Computed values

Calculations on Ge(100)-(2×1), with one H on each dimer atom, after replacing 0.8 H per nm² by Cl (1.28 nm² cell) with r2SCAN+rVV10 (remark: this method missed its lab check on level shifts) yield a vacuum level shift relative to the unmodified surface, referenced to the electrostatic potential deep in the slab of 0.31 eV.
With HSE06//r2SCAN+rVV10, we obtain for GaN(10-10) with Ga–F and N–H capping, one per top atom, after 3.0 N per nm² have each given way to 3 F (cell area 0.99 nm²) (remark: a rebuilt layer, which a real surface needn't reach) a vacuum level shift relative to the unmodified surface, referenced to the electrostatic potential deep in the slab of 0.42 eV.